DFT results

Compound & Symmetry & Case & Theory & Remark & Vertical optical emission energy, defect to valence band, charge -2 before capture [eV] & Vertical absorption energy for exciting a valence band electron to the defect at charge -1 [eV] \\
\hline
monoclinic HfO2 & P21/c, #14 & Cd atom occupying a Hf lattice site, total magnetic moment 1 μB for q = -1 and 0 μB for q = -2 & HSE & one charge is never the lowest (negative U); the host also self-traps holes; such energies were too low in their lab check & 0.18 & 2.40 \\